First-principles data

Compound & Symmetry & Theory & Heat of formation [eV/atom] \\
\hline
SnCdF$_{6}$ & R$\bar{3}$ & r2SCAN+rVV10 & -2.7 \\